- Ca2Mg4AsN3 [Cm]: DFT-PBE avg. distance from N to its 4 NNs 2.229 Å, avg. distance from As to its 4 NNs 2.582 Å
- In3Ga2Al3N8 [Cm]: DFT-PBEsol avg. distance from N to its 4 NNs 2.013 Å
- B2PN [Cm]: DFT (LDA) avg. distance from N to its 4 NNs 1.662 Å, avg. distance from P to its 4 NNs 1.878 Å
- AlGa3As2N2 [Pm, no. 6]: DFT-PBEsol avg. distance from N to its 4 NNs 1.999 Å, avg. distance from As to its 4 NNs 2.413 Å